First-principles data

Compound, Space group, Case, Theory, Remark, Result
bare wurtzite ZnO(10-10), -, "N atom (in C2H6N; bonded to 2 C, and to 2 Zn of the surface) of the adsorbed product of the step Sn(NMe2)4 → Sn(NMe2)3* + NMe2*, coverage 0.75 per nm²", PBEsol ΔSCF on r2SCAN+rVV10 geometries, not checked against measurements; the product may have lower forms, nitrogen 1s binding energy minus that of nitrogen bonded to 2 carbon atoms and one tin atom in gaseous Sn(NMe2)4 -0.33 eV
amorphous indium zinc oxide with an atomic In:Zn ratio of 2:1, -, "O atom (bonded to 4 In at 2.12 to 2.22 Å), quenched structure 7, no defects", r2SCAN with semicore states, such values missed their lab check; a learned potential made the glass, ¹⁷O C_Q 3.21 MHz
Al3Ti, "I4/mmm, no. 139", "Cr replacing Ti (Cr_Ti), chemical potentials bounded by the elemental phases or spontaneous vacancy formation, competing compounds not considered", RPBE on r2SCAN geometries, not checked against measurements, dissolution energy of Cr from bulk Cr (Ti-rich) 1.14 eV; dissolution energy of Cr from bulk Cr (Al-rich) -0.42 eV
"one H₂O impurity, intact or dissociated to a hydroxyl pair, in a-Ga-Zn-O (Ga:Zn = 1:2)", -, "at a site beside a void where it rests at charge 0 as two hydroxyls, with O bonded to Ga at 1.92 Å, Zn at 2.00 Å, Zn at 2.19 Å, and O bonded to Ga at 1.86 Å, Zn at 1.95 Å", HISS, "a learned potential made the glass; not checked against measurements, and a related check on crystals missed; one site in one model", ΔE(molecule → 2 OH) -0.27 eV
monoclinic ZrO2, P21/c, "vanadium (V, which isn't a vacancy) on Zr's site, charge -2, spin 3/2, about C1 symmetry, nucleus: O with 3 Zr at 2.11 to 2.21 Å and 1 V at 2.21 Å, 2.21 Å from the atom with the most spin", r2SCAN on HSE06 geometries, -, ¹⁷O quadrupolar coupling constant CQ -0.98 MHz; atomic spin population (Voronoi partitioning) 0.031 electrons
H at an interstitial site in amorphous In-Sn-Zn oxide (In:Sn:Zn = 4:1:1 at. ratio), -, S4 (150-atom structural model), DFT (r2SCAN), "a learned potential made the glass; the activation energy is too high, to judge by measurements on In-Ga-Zn oxides", "migration energy for long-range transport measured from the global-minimum site, charge state +1 1.22 eV"
solid Pt(C9H5F5NO)2 (C9H5F5NO has SMILES [O-]C(=Cc1ccccn1)C(F)(F)C(F)(F)F), -, "molecular crystal, SG P21/c, 2 f.u./primitive cell, hypothetical packing modeled on the Pd analog", r2SCAN-D4//rev-vdW-DF2, "the same calculation in rev-vdW-DF2 missed its lab check on differences between like compounds; melting and decomposition are ignored; this method overstates metal-organics' vapor pressures, on average over tenfold", log₁₀(P_sat/Pa) at 25 °C -6.8; log₁₀(P_sat/Pa) at 150 °C 0.9; log₁₀(P_sat/Pa) at 200 °C 2.8; log₁₀(P_sat/Pa) at 250 °C 4.3; sublimation point at 1 Torr 455 K
adsorbed PF splitting into F* and P* on the Mo/Si-terminated (110) facet of tetragonal MoSi2, -, -, RPBE//rev-vdW-DF2, not checked against measurements, ΔEr (each adsorbed species calculated separately) -1.29 eV